{"formula": "YRuIrB2", "sg": "I-4m2", "case": "Ni substituting for Ru, 1 in 5", "xc": "SG4", "density of states within about 0.4 eV of the Fermi level [states/eV per atom]": 0.319}
{"formula": "rhombohedral europium oxide fluoride", "case": "(0001) surface, 12.8 Å slab", "xc": "BEEF-vdW", "magnetic moment [μB/atom]": 2.00}
{"formula": "SrAu4CuGa2", "sg": "R-3m", "xc": "PET-OMat-S (machine-learned potential)", "elastic constant C44 [GPa]": 11.30, "Poisson's ratio (Hill average)": 0.382, "longitudinal speed of sound in a polycrystal [km/s]": 2.801, "transverse speed of sound in a polycrystal [km/s]": 1.222, "elastic Debye temperature [K]": 151.1}
{"formula": "CuIn5", "sg": "I4/mcm, #140", "case": "(100) surface, 7.0 Å slab", "xc": "r2SCAN+SOC", "density of states within about 0.2 eV of the Fermi level [states/eV per atom]": 0.507}